First-principles data

Calculations on cubic CuHf₃N₄ (space group Pm3̄m) with DFT-r2SCAN yield a cell volume per atom of 11.2 Å^3/atom.

Calculations on LiNbO3-type zinc metagermanate (space group R3c) with rev-vdW-DF2 yield a cell volume per atom of 9.8 Å^3/atom.

Calculations on trigonal TaMoInC (space group P3̄m1) with MACE-MPA-0 (machine-learned potential) yield a cell volume per atom of 15.3 Å^3/atom.

Calculations on monoclinic BaSiSe₃ (space group C2/m) with SevenNet-0+D3(BJ) (machine-learned potential) yield a cell volume per atom of 28.6 Å^3/atom.